Simulation summary

We ran HISS on RbGaH4 (F-43m, No. 216) and found that its calculated band gap is 6.38 eV.